First-principles data

RbKBi2S4 [C2] by r2SCAN+rVV10 => formation energy -0.88 eV per atom